First-principles data

Within PET-OMat-S (machine-learned potential), CN2Nb3 in I4/mmm, no. 139 is found to have an isotropic shear modulus μ (Hill approximation) of 140.1 GPa, a Young's modulus E in the Hill approximation of 359.2 GPa, a c11 of 476.2 GPa, a c12 of 283.8 GPa, a c13 of 109.9 GPa and a c33 of 520.5 GPa.

B1 CaS was studied in PBE, where its isotropic shear modulus μ (Hill approximation) equals 39.43 GPa, its Young's modulus E in the Hill approximation equals 96.19 GPa, its c11 equals 123.8 GPa, its c12 equals 23.90 GPa, its c44 equals 33.65 GPa and its Poisson's ratio (Hill) equals 0.220.

Within PBEsol, Hf4CN3 in Pm-3m is found to have an isotropic shear modulus μ (Hill approximation) of 186.3 GPa, a Young's modulus E in the Hill approximation of 458.3 GPa, a highest Γ-point phonon frequency of the simulation cell of 585.7 cm-1, a Poisson's ratio (Hill) of 0.230, a polycrystalline longitudinal sound velocity of 6.213 km/s and a v_t (polycrystal) of 3.680 km/s.

GaBAs2 in I-42d was studied in PBEsol, where its isotropic shear modulus μ (Hill approximation) equals 71.34 GPa, its Young's modulus E in the Hill approximation equals 172.7 GPa, its c11 equals 174.6 GPa, its c12 equals 61.66 GPa and its c13 equals 65.51 GPa.

Within PBEsol, AsFSrZn in P4/nmm, no. 129 is found to have an isotropic shear modulus μ (Hill approximation) of 33.23 GPa, a Young's modulus E in the Hill approximation of 84.11 GPa, a c11 of 134.2 GPa, a c12 of 23.58 GPa and a c13 of 38.18 GPa.

BrRb in Fm-3m, no. 225 (cell parameters taken from RbI) was studied in PBEsol, where its isotropic shear modulus μ (Hill approximation) equals 4.18 GPa, its Young's modulus E in the Hill approximation equals 9.53 GPa, its c11 equals 9.02 GPa, its c12 equals 2.10 GPa and its c44 equals 4.75 GPa. Measurements on unstrained BrRb (NaCl structure, Fm-3m) find a Young's modulus of 16.71 GPa (polycrystal, 298 K, Voigt-Reuss-Hill average of single-crystal constants, from single-crystal elastic constants). Measurements on unstrained BrRb (rock salt, Fm-3m) find a shear modulus of 6.46 GPa (single crystal, 300 K, Hill average of measured single-crystal constants, ultrasonic pulse).

cubic BP (20 GPa) was studied in PET-OMAD-S (machine-learned potential), where its isotropic shear modulus μ (Hill approximation) equals 148.5 GPa, its Young's modulus E in the Hill approximation equals 368.6 GPa, its c11 equals 385.8 GPa, its c12 equals 163.6 GPa, its c44 equals 180.3 GPa and its Poisson's ratio (Hill) equals 0.241. Measurements on BP (F-43m) at ambient pressure find a shear modulus of 136 GPa, a Young's modulus of 324 GPa, a C11 of 315 GPa (293 K) and a Poisson's ratio of 0.19. Measurements on BP (zincblende, F-43m) at ambient pressure find a C12 of 100 GPa (298 K, Brillouin scattering) and a C44 of 160 GPa (298 K, Brillouin scattering).

Within PBEsol, ordered Ta0.75Nb0.25P in C2, no. 5 is found to have an isotropic shear modulus μ (Hill approximation) of 125.4 GPa, a Young's modulus E in the Hill approximation of 315.2 GPa, a highest Γ-point phonon frequency of the simulation cell of 419.5 cm-1, an enthalpy of mixing ΔH_mix from the I41md end members NbP and TaP of -1.203 meV atom⁻¹, a Poisson's ratio (Hill) of 0.257 and a polycrystalline longitudinal sound velocity of 6.134 km/s.

HfN3NbTi in I4mm, no. 107 was studied in PET-OMat-S (machine-learned potential), where its isotropic shear modulus μ (Hill approximation) equals 119.3 GPa, its Young's modulus E in the Hill approximation equals 310.5 GPa, its c11 equals 461.1 GPa, its c12 equals 229.6 GPa, its c13 equals 127.9 GPa and its c33 equals 456.7 GPa.

MoN2Ti in P-6m2, no. 187 was studied in MACE-MPA-0 (machine-learned potential), where its isotropic shear modulus μ (Hill approximation) equals 132.6 GPa, its Young's modulus E in the Hill approximation equals 341.1 GPa, its c11 equals 533.6 GPa, its c12 equals 192.4 GPa, its c13 equals 160.3 GPa and its c33 equals 358.5 GPa.

Within GFN1-xTB (tight binding), wurtzite BN is found to have an isotropic shear modulus μ (Hill approximation) of 361.2 GPa, a Young's modulus E in the Hill approximation of 827.1 GPa, a c11 of 905.1 GPa, a c12 of 169.1 GPa, a c13 of 76.54 GPa and a c33 of 1041 GPa. Experimentally, BN (cubic, F-43m) has a shear modulus of 405 GPa (polycrystal, 298 K, binderless sintered, grain size 2-12 um). Experimentally, BN (α, P63/mmc) has a Young's modulus of 33.73 GPa (ceramic, 298 K, hot-pressed, perpendicular to pressing direction).

Within PET-OMAD-S (machine-learned potential), Ir3RhAl4 in Im-3m is found to have an isotropic shear modulus μ (Hill approximation) of 110.6 GPa, a Young's modulus E in the Hill approximation of 284.0 GPa, a highest Γ-point phonon frequency of the simulation cell of 342.1 cm-1, an enthalpy of mixing ΔH_mix from the Pm-3m end members IrAl and RhAl of -2.934 meV atom⁻¹, a Poisson's ratio (Hill) of 0.284 and a polycrystalline longitudinal sound velocity of 5.457 km/s.

AgMo3 in Pm-3m, no. 221 was studied in PET-OMAD-S (machine-learned potential), where its isotropic shear modulus μ (Hill approximation) equals 80.24 GPa, its Young's modulus E in the Hill approximation equals 215.7 GPa, its c11 equals 283.0 GPa, its c12 equals 205.1 GPa, its c44 equals 129.6 GPa and its Poisson's ratio (Hill) equals 0.344.

TaRu2Al in P4/mmm was studied in SevenNet-0 (machine-learned potential), where its isotropic shear modulus μ (Hill approximation) equals 57.60 GPa, its Young's modulus E in the Hill approximation equals 160.5 GPa, its c11 equals 350.4 GPa, its c12 equals 192.1 GPa, its c13 equals 216.2 GPa and its c33 equals 303.1 GPa.

Within PBEsol, α-AlLiO2 (+1.6% (11-20) biaxial strain) is found to have an isotropic shear modulus μ (Hill approximation) of 95.81 GPa, a Young's modulus E in the Hill approximation of 231.5 GPa, an energy relative to the unstrained structure of 4.260 meV atom⁻¹, a mean in-plane stress (negative in compression) of 5.249 GPa and a Poisson's ratio (Hill) of 0.208.

Within PET-OMAD-S (machine-learned potential), AlMoRu2 in Fm-3m, no. 225 is found to have an isotropic shear modulus μ (Hill approximation) of 88.17 GPa, a Young's modulus E in the Hill approximation of 236.9 GPa, a c11 of 321.1 GPa, a c12 of 217.0 GPa, a c44 of 125.5 GPa and a Poisson's ratio (Hill) of 0.343.